Calculated properties

| Formula | System | Method | Remark | Energy barrier for polarization reversal [meV per formula unit] |
|---|---|---|---|---|
| Sc,H-codoped polar orthorhombic Hf$_{0.5}$Zr$_{0.5}$O$_{2}$ (Pca2₁) with Sc on 3.12% of cation sites and H on 1.56% of anion sites | stress-free, one quasi-random Zr16Hf15ScO63H cell, uniform polarization reversal with the polar and spacer layers swapping roles | DFT-LDA | not checked against measurements; the band's highest image may be no saddle; another path to the same state is lower | 150.8 |
| wurtzite AlN alloyed with Mg and Si at 16.7% and 16.7% of the cation sites, respectively | (0001) film at +2% biaxial strain, one quasi-random Al32Mg8Si8N48 cell, lowest unconstrained path found for polarization reversal in 48 formula units | r2SCAN meta-GGA | not checked against measurements | 77.3 |